Computed values

Compound, Symmetry, Case, Theory, Remark, Result
structural model 3 of the Si(001)/SiO2 interface, -, "Si dangling bond (backed by three Si, a model of the Pb1 centre) with added H near the interface, 1.1 Å from interface 1 on the Si side", HISS, one site in one model; shallow levels aren't counted; a lower structure may be missing, thermodynamically stable charge state across the entire band gap of Si 0.00 e
thermal ALD of NiSi2 on Si-terminated NiSi2(111) using NiCp2 followed by SiH4, -, "doses: 10 Pa for 2 s then 100 Pa for 10 s, with 5 s purges", a mean-field microkinetic model on r2SCAN+rVV10//rev-vdW-DF2 (worse than guessing on published processes), "this model missed its lab check; growth from the precursor alone may be false; the model has no sink for the precursor's carbon, so any that stays limits growth", "lower bound of the atomic layer deposition temperature window, scanned over 50–400 °C 325 °C"
SrAl2, Imma, "r2SCAN structure, axes a < c < b", LAK, -, "ballistic-limit conductance per cross-sectional area, current crossing the (001) plane 0.0904 ×10¹⁵ S/m²; ballistic-limit conductance per cross-sectional area, current crossing the (100) plane 0.150 ×10¹⁵ S/m²; ballistic-limit conductance per cross-sectional area, current crossing the (010) plane 0.0797 ×10¹⁵ S/m²; ballistic-limit conductance per cross-sectional area, current crossing the (110) plane 0.138 ×10¹⁵ S/m²; ballistic-limit conductance per cross-sectional area, current crossing the (101) plane 0.140 ×10¹⁵ S/m²; ballistic-limit conductance per cross-sectional area, current crossing the (011) plane 0.0897 ×10¹⁵ S/m²"
gaseous GaMe2F, -, -, PBE0-D3(BJ), -, "Ga-C bond distance, center to ligand 1.941 angstrom; Ga-F bond distance, center to ligand 1.770 angstrom; intrinsic atomic orbital partial charge on the central gallium 1.16 e; Bader partial charge on the Ga centre 1.51 e"
bare RuAl(110), -, "C atom (in C12H13Ru; bonded to H and 2 C, and to 2 Ru of the surface) of reacted (benzene)(1,3-cyclohexadiene)ruthenium (split into C12H13Ru (on Al and Ru) and H (on Ru)), coverage 1.00 per nm²", RPBE ΔSCF on r2SCAN+rVV10 geometries, "its lab check passed, but had no case like this; other products may be lower", binding energy Eb of the carbon 1s level with respect to the Fermi energy after calibration to one experimental line 284.73 eV
the gas-phase insertion SiH2I2 + SiCl2 → SiH2ISiCl2I, -, -, transition-state theory with Eckart tunneling on ωB97M-V//ωB97X-D3(BJ), this method missed its lab check on rates; may be far slower at low pressure, log10 of the high-pressure-limit rate constant (cm³ molecule⁻¹ s⁻¹) at 100 °C -21.0; log10 of the high-pressure-limit rate constant (cm³ molecule⁻¹ s⁻¹) at 200 °C -19.7; log10 of the high-pressure-limit rate constant (cm³ molecule⁻¹ s⁻¹) at 300 °C -18.9; log10 of the high-pressure-limit rate constant (cm³ molecule⁻¹ s⁻¹) at 400 °C -18.3
low-cristobalite SiO2 (101) facet terminated by single silanols at 4.9/nm², -, "C atom (in C12H29HfO4; bonded to H, O and 2 C; C-O 1.46 Å, C-C 1.51 to 1.52 Å) of reacted Hf(OiPr)4 (turned into C12H29HfO4 (with H from the slab, on O)), areal coverage of 0.61 per square nanometer", r2SCAN ΔSCF on r2SCAN+rVV10 geometries, "its lab check passed, but had no case like this; other products may be lower", "C 1s binding energy (referenced to the vacuum level of the adsorbate-free surface, calibrated to one measured line) 292.07 eV"
InGaZnO4 in the amorphous state, -, "In atom (bonded to 5 O; 3.31 Å from the defect) at an O vacancy (charge 0; the missing O was bonded to 1 In, 1 Ga and 2 Zn; nearest metals Ga at 1.7 Å, Zn at 1.8 Å, Zn at 2.3 Å, In at 2.4 Å and Zn at 3.2 Å)", HSE06 on r2SCAN geometries, "such values missed their lab check, which had only other elements; a learned potential made the glass", QCC C_Q for In-115 296 MHz
"amorphous Si36N22C28H54 (SiCN:H, [H] = 39 at.%)", -, "reaction Si-C + H2O → Si-OH + H-C of one molecule with one Si-C bond, at a typical Si–C linkage of 1.9 Å, target Si bonded to 1 N and 3 C, leaving C to 1 H and 3 Si, with Si–C–X angles of 104°, 110° and 121°", rev-vdW-DF2 on r2SCAN+rVV10 geometries, "barely checked against measurements; the glass is a bond-switching model; probably about 0.2 eV too low, to judge by coupled cluster on molecules", saddle-point energy (isolated molecule + pristine glass taken as zero) 2.10 eV; barrier to reaction from the molecule's energetically most favourable state beside the bond 2.02 eV
wurtzite GaN with Ca on 33.3% of the cation sites and Nb on 16.7% of the cation sites, -, "stress-free, one quasi-random Ga24Ca16Nb8N48 cell", GGA-PBEsol, not checked against measurements, "κ⊥ (static, perpendicular to c, fixed strain) 14.13; static dielectric constant along c at fixed strain 16.30"
trigonal YOF, -, W_Y, r2SCAN with HSE06 band edges, -, "zero-phonon transition energy for hole capture by the q = +1 defect 3.37 eV; reorganisation energy λ for hole capture by a centre of charge +1 1.34 eV; avg. phonon energy (h⁺ capture at q = +1) 71 meV; lower limit of the Huang-Rhys parameter for hole capture at q = +1 18.8; classical NMP hole-capture barrier (initial charge state +1) 0.77 eV; PL FWHM (300 K, hole capture, initial charge +1) 0.77 eV"
polar orthorhombic (Pca21) Hf0.5Zr0.5O2 with Gd on 3.12% of the cation sites and F on 1.56% of the anion sites, -, "stress-free, one quasi-random Zr16Hf15GdO63F cell, uniform polarization reversal with the polar and spacer layers swapping roles", r²SCAN, not checked against measurements, "energy of the switched state relative to the initial state, with the dopant sites unchanged 14.8 meV per formula unit; Ps = ΔP/2 along the c axis 50.3 μC/cm²"